Simulation summary

| compound | symmetry | case | theory | remark | result |
|---|---|---|---|---|---|
| ordered ZnS0.25Se0.25Te0.5 | Cm | +1.5% axial strain in the [010] direction | hybrid DFT (HSE06) | - | computed band gap 1.30 eV |
| Ag4HfTe3S | Cm | - | WC | - | computed smallest direct gap 1.575 eV |
| Sc2InN3 | Immm | - | PET-OMAD-S (machine-learned potential) | - | shear modulus (Hill average) 118.7 GPa; Young's modulus (Hill average) 294.5 GPa; Poisson's ratio (Hill average) 0.241; longitudinal speed of sound in a polycrystal 7.689 km/s; transverse speed of sound in a polycrystal 4.493 km/s; elastic Debye temperature 655.0 K |
| LaZnGa3 | I4mm | - | DFT (PBEsol) | - | energy of formation -0.55 eV per atom |
| Sr2ScO3Cl | P4/nmm | - | r2SCAN+D3(BJ)-ATM | - | energy of formation -3.39 eV per atom |
| SnCl3 | C2/m | at 8 GPa | HSE06+D3 | doubtful: the cells may differ in a second way, such as a distortion that only some of them made, so their differences needn't come from the stated change | volume 22.7 Å³ per atom |
| Ti3TaIr2 | Cmmm | - | DFT (PBEsol) | - | bulk modulus 217 GPa |
| Fr2MoOCl5 | I4mm | - | DFT (r2SCAN) | without LO-TO splitting | top optical phonon 972 cm⁻¹ |